DFT (r2SCAN) predicts that Y$_2$AuGe$_2$ [P4/mbm] has a field gradient Vzz (Au) of -3.19 ×10²¹ V/m², a field gradient's asymmetry (Au) of 0.00, a quadrupole coupling size (Au) of 42.2 MHz and a highest NQR line (Au) of 21.1 MHz.

r²SCAN+U gives CoPtIrO6 [P-31c] a field gradient Vzz (Ir) of 8.83 ×10²¹ V/m² and a field gradient's asymmetry (Ir) of 0.00.

DFT (r2SCAN) gives Zr$_4$AuC$_2$Bi [P-6m2] a field gradient Vzz (Au) of -31.1 ×10²¹ V/m², a field gradient's asymmetry (Au) of 0.00, a quadrupole coupling size (Au) of 411 MHz, a highest NQR line (Au) of 206 MHz and a field gradient Vzz (C) of 0.03 ×10²¹ V/m².

DFT (r2SCAN) gives Pt$_2$Cu$_5$ [C2/m] a field gradient Vzz (Pt) of 6.05 ×10²¹ V/m² and a field gradient's asymmetry (Pt) of 0.16.

DFT (r2SCAN) predicts that Ir4PdAl5 [P4/mmm] has a field gradient Vzz (Pd) of 0.64 ×10²¹ V/m², a quadrupole coupling size (Pd) of 10.2 MHz and a highest NQR line (Pd) of 3.05 MHz.

DFT (r2SCAN) gives Zr$_2$Ir$_3$PtSi$_4$ [P-4m2] a field gradient Vzz (Pt) of -8.54 ×10²¹ V/m² and a field gradient's asymmetry (Pt) of 0.00.

DFT (r2SCAN) gives Ti$_2$MnPtSb$_2$ [R3m] a field gradient Vzz (Pt) of -3.42 ×10²¹ V/m² and a field gradient's asymmetry (Pt) of 0.00.

r²SCAN+rVV10 gives K$_2$HgTeSe [P2$_1$/m] a field gradient Vzz (Hg) of 40.9 ×10²¹ V/m², a field gradient's asymmetry (Hg) of 0.57, a quadrupole coupling size (Hg) of 383 MHz and a highest NQR line (Hg) of 202 MHz.

DFT (r2SCAN) gives VRuIrPt [Pmmm] a field gradient Vzz (Ir) of 5.03 ×10²¹ V/m², a field gradient's asymmetry (Ir) of 0.54, a quadrupole coupling size (Ir) of 99.3 MHz and a highest NQR line (Ir) of 52.0 MHz.

DFT (r2SCAN) predicts that TaPd$_6$Pt [I4/mmm] has a field gradient Vzz (Ta) of -0.83 ×10²¹ V/m², a quadrupole coupling size (Ta) of 63.4 MHz, a highest NQR line (Ta) of 13.6 MHz, a field gradient Vzz (Pt) of -15.0 ×10²¹ V/m² and a field gradient's asymmetry (Pt) of 0.00.

DFT (r2SCAN) predicts that Y$_3$AuGe$_3$ [C2/m] has a field gradient Vzz (Au) of 13.1 ×10²¹ V/m², a field gradient's asymmetry (Au) of 0.11, a quadrupole coupling size (Au) of 173 MHz and a highest NQR line (Au) of 86.9 MHz.

DFT (r2SCAN) gives La$_2$Ir$_2$Ga [C2/c] a field gradient Vzz (Ir) of 37.8 ×10²¹ V/m² and a field gradient's asymmetry (Ir) of 0.72.

DFT (r2SCAN) gives Sr$_2$Au$_3$In$_6$ [P-62m] a field gradient Vzz (Au) of -10.0 ×10²¹ V/m² and a field gradient's asymmetry (Au) of 0.87.

DFT (r2SCAN) predicts that Li$_4$MgPt$_2$In [P-4m2] has a field gradient Vzz (Pt) of 5.66 ×10²¹ V/m² and a field gradient's asymmetry (Pt) of 0.88.

DFT (r2SCAN) gives Ba2Pd4PtSb3 [P-4m2] a field gradient Vzz (Pt) of 7.09 ×10²¹ V/m² and a field gradient's asymmetry (Pt) of 0.00.

DFT (r2SCAN) gives La2GaAl [P21/m] a field gradient Vzz (Ga) of -0.38 ×10²¹ V/m², a field gradient's asymmetry (Ga) of 0.61, a quadrupole coupling size (Ga) of 1.57 MHz, a highest NQR line (Ga) of 0.833 MHz, a field gradient Vzz (Al) of -0.86 ×10²¹ V/m² and a field gradient's asymmetry (Al) of 0.65.